DFT results

With rev-vdW-DF2//r2SCAN+rVV10, we obtain for the reaction Hf(OCH3)4* → Hf vacancy + Hf(OCH3)4(g) at a top Hf atom (originally bonded to 6 F) on HfF₄ (1̄11) (in-plane supercell area: 1.78 nm2) (remark: not checked against measurements; a state may be metastable) an energy change on desorption of the etch product of 3.17 eV.
Calculations on the etch step SF6(g) → 2 F (each on 1 In) + SF4 (near the surface, with no covalent bond to it) (SF6 breaking its S-F bond) on clean (110) surface of InP (in-plane supercell area: 1.47 nm2) with HSE06-D3(BJ)//r2SCAN+rVV10 (remark: not checked against measurements; a spin crossing wasn't calculated) yield an intrinsic activation energy (relative to the adsorbed reactant) of 1.37 eV, an apparent activation barrier relative to the separated reactants of 1.08 eV and an E_a,overall (largest rise from any state to a later one) of 1.37 eV.